Simulation summary

hybrid DFT (HSE06) gives cubic boron arsenide [F-43m] a theoretical minimum direct energy gap of 4.11 eV and a theoretical fundamental gap including spin–orbit effects of 1.76 eV. Measurements on it find a smallest direct gap of 4.12 eV (298 K, ellipsometry) and a band gap of 1.82 eV (zincblende).

DFT (r2SCAN) gives Ag4SF2 [P2_1/m] a Fermi-level DOS projected onto Ag 4d orbitals (per eV per Ag atom) of 0.009, a Fermi-level DOS projected onto S 3p orbitals (per eV per S atom) of 0.050 and a Fermi-level DOS projected onto F 2p orbitals (per eV per F atom) of 0.002.

DFT (r2SCAN) predicts that Ca2CuZn [Amm2] has a volume per atom of 25.0 A^3/atom.

r2SCAN+rVV10 gives BiSb2 [P-3m1] a Fermi-level DOS projected onto Bi 6s orbitals (per eV per Bi atom) of 0.010, a Fermi-level DOS projected onto Bi 6p orbitals (per eV per Bi atom) of 0.082, a Fermi-level DOS projected onto Sb 5s orbitals (per eV per Sb atom) of 0.019 and a Fermi-level DOS projected onto Sb 5p orbitals (per eV per Sb atom) of 0.064.